Crystal & Symmetry & Method & Result \\
\hline
Hf4NiAl & I422 & MACE-MPA-0 (machine-learned potential) & shear modulus (Hill average) 33.36 GPa; Young's modulus (Hill average) 92.23 GPa; elastic constant C11 166.3 GPa; elastic constant C12 119.7 GPa; elastic constant C13 105.1 GPa; elastic constant C33 182.6 GPa \\
Mg2CdHgZnS5 & Cm & DFT (PBEsol) & shear modulus (Hill average) 19.62 GPa; Young's modulus (Hill average) 53.24 GPa; highest zone-centre vibration of the computed cell 352.2 cm⁻¹; energy of mixing from Mg2Hg2ZnS5 and Mg2Cd2ZnS5 in the Cm structure 0.314 meV/atom; Poisson's ratio (Hill average) 0.357; longitudinal speed of sound in a polycrystal 4.535 km/s \\
CsKPdH2 & R3m & PET-OMat-S (machine-learned potential) & shear modulus (Hill average) 4.06 GPa; Young's modulus (Hill average) 10.87 GPa; elastic constant C11 15.93 GPa; elastic constant C12 9.64 GPa; elastic constant C13 7.47 GPa; elastic constant C33 21.05 GPa \\
Sr2Pb2Ge2Sb3As & Cm & DFT (PBEsol) & shear modulus (Hill average) 24.26 GPa; Young's modulus (Hill average) 60.86 GPa; highest zone-centre vibration of the computed cell 169.3 cm⁻¹; energy of mixing from Sr2Ge4Sb3As and Sr2Pb4Sb3As in the Cm structure 24.50 meV/atom; Poisson's ratio (Hill average) 0.255; longitudinal speed of sound in a polycrystal 3.331 km/s \\